Crystal & Case & Method & Remark & Pseudocubic short-axis length [Å] & Middle pseudocubic lattice parameter [Å] & Longest pseudocubic axis [Å] \\
\hline
ZrO2 with the antipolar Pbca structure & epitaxially strained to the (101) plane of the polar phase at +1% biaxial strain, in its own lowest-energy orientation & PBEsol & not checked against measurements & 5.043 & 5.101 & 5.269 \\